Within rev-vdW-DF2, BH₂OH(ads) → BH₂(ads) + OH(ads) on W(110) is found to have a B-O distance in the transition state (breaking bond) of 2.06 Å, a magnitude of the transition state's imaginary frequency (rigid slab) of 315 cm-1, a net Bader charge on the adsorbate in the transition state of -0.96 e and a zero-point correction to the forward barrier of -0.06 eV.

the reaction BO* → B* + O* on Si-terminated C54-TiSi2(111) was studied in rev-vdW-DF2 (remark: the surface itself rearranges), where its B-O distance in the transition state (breaking bond) equals 2.06 Å, its magnitude of the transition state's imaginary frequency (rigid slab) equals 352 cm-1, its net Bader charge on the adsorbate in the transition state equals -2.62 e and its zero-point correction to the forward barrier equals -0.03 eV.

dissociation of adsorbed BHOC(CH₃)(CHC(CH₃)(O)) into acac* and BH* on Ru(10-15) (acac: acetylacetonate) was studied in rev-vdW-DF2, where its B-O distance in the transition state (breaking bond) equals 1.97 Å, its magnitude of the transition state's imaginary frequency (rigid slab) equals 234 cm-1, its net Bader charge on the adsorbate in the transition state equals -0.80 e and its zero-point correction to the forward barrier equals -0.07 eV.